First-principles data

formula	case	method	remark	reaction energy of the ligand's uptake [eV]
5-fold site of α-AlF3(01-12)	reaction Al(dmae)2* + F* + Hdmae(g) → Al(dmae)3* + HF(g) (dmae = 2-dimethylaminoethoxide) at a top Al atom (originally bonded to 5 F), 1.92 nm² cell	RPBE//r²SCAN+rVV10	not checked against measurements; a state may be metastable; crowded by its periodic images	1.89
surface-fluorinated bixbyite Y2O3(111) (F coverage: 3.1 atoms/nm²)	reaction YH* + F* + SiH4(g) → YH2* + SiH3F(g) at a top Y atom (originally bonded to 3 O and 3 F), 1.94 nm² cell	rev-vdW-DF2//r²SCAN+rVV10	not checked against measurements	1.27
ZnF2(110) plus one ZnF2 unit	reaction Zn* + PMe3(g) → Zn(PMe3)* at the added Zn atom (originally bonded to 5 F), 1.65 nm² cell	RPBE//r²SCAN+rVV10	not checked against measurements; a state may be metastable	-1.39
CoCl2(10-14) plus one CoCl2 unit	reaction Co* + Cl* + H(Me2amd)(g) → Co(Me2amd)* + HCl(g) (Me2amd = N,N'-dimethylacetamidinate) at the added Co atom (originally bonded to 4 Cl), 1.49 nm² cell	HSE06-D3(BJ)//r²SCAN+rVV10	not checked against measurements; another spin state is close in energy	-0.30
bare hexagonal La2O3(0001)	reaction La(tfac)* + Htfac(g) → La(tfac)2* + H* (on O) (tfac = trifluoroacetylacetonate) at a top La atom (originally bonded to 6 O), 1.20 nm² cell	HSE06-D3(BJ)//r²SCAN+rVV10	not checked against measurements; crowded by its periodic images	-2.63
(110) surface of CuCl	reaction Cu(CH3CN)* + CH3CN(g) → Cu(CH3CN)2* at a top Cu atom (originally bonded to 3 Cl), 1.60 nm² cell	HSE06-D3(BJ)//r²SCAN+rVV10	not checked against measurements; the whole slab distorted, so it may not be the real surface	-0.74
(111) surface of CaF2	reaction CaH* + F* + H2(g) → CaH2* + HF(g) at a top Ca atom (originally bonded to 7 F), 1.52 nm² cell	RPBE//r²SCAN+rVV10	not checked against measurements	2.31
HfF4(100) with one added HfF4 unit	reaction Hf(HCOO)3* + F* + HCOOH(g) → Hf(HCOO)4* + HF(g) at the added Hf atom (originally bonded to 6 F), 1.52 nm² cell	ωB97M-V//r²SCAN+rVV10	not checked against measurements	0.23
GaF3(01-12) with one added GaF3 unit	reaction Ga* + F* + CH3OH(g) → Ga(OCH3)* + HF(g) at the added Ga atom (originally bonded to 6 F), 2.01 nm² cell	HSE06-D3(BJ)//r²SCAN+rVV10	not checked against measurements; a state may be metastable	-0.42
chlorinated m-HfO2(-111) with 9.2 Cl/nm²	reaction Hf(CF3COO)* + Cl* + CF3COOH(g) → Hf(CF3COO)2* + HCl(g) at a top Hf atom (originally bonded to 4 O and 3 Cl), 1.31 nm² cell	rev-vdW-DF2//r²SCAN+rVV10	not checked against measurements; includes the strain of a crowded layer; may include a rearrangement of the surface	-0.51
MnCl2(10-14)	reaction Mn* + Cl* + Hacnac(g) → Mn(acnac)* + HCl(g) (acnac = 4-iminopent-2-en-2-olate) at a top Mn atom (originally bonded to 5 Cl), 1.58 nm² cell	ωB97M-V//r²SCAN+rVV10	not checked against measurements	0.22
five-coordinate site of ScF3(100)	reaction Sc(NH2)* + F* + NH3(g) → Sc(NH2)2* + HF(g) at a top Sc atom (originally bonded to 5 F), 1.62 nm² cell	ωB97M-V//r²SCAN+rVV10	not checked against measurements; includes a rearrangement of the surface	1.22
MgF2(110)	reaction Mg* + F* + NH3(g) → Mg(NH2)* + HF(g) at a top Mg atom (originally bonded to 5 F), 1.58 nm² cell	ωB97M-V//r²SCAN+rVV10	not checked against measurements; a state may be metastable	1.76
fluorinated α-Al2O3(0001) with 10.2 F/nm²	reaction Al(NH2)* + F* + NH3(g) → Al(NH2)2* + HF(g) at a top Al atom (originally bonded to 3 F and 3 O), in a rebuilt form of the surface, 1.37 nm² cell	ωB97M-V//r²SCAN+rVV10	not checked against measurements; the surface has many rebuilt forms, and lower ones may exist	0.13
(100)-oriented MgO with a clean surface	reaction MgCl2* + DME(g) → MgCl2(DME)* (DME = 1,2-dimethoxyethane) at a top Mg atom (originally bonded to 5 O), 1.41 nm² cell	rev-vdW-DF2//r²SCAN+rVV10	not checked against measurements; a state may be metastable	-1.08
β-ZrF4(100)	reaction Zr* + N2H4(g) → Zr(N2H4)* at a top Zr atom (originally bonded to 6 F), 1.54 nm² cell	rev-vdW-DF2//r²SCAN+rVV10	not checked against measurements; a state may be metastable	-1.72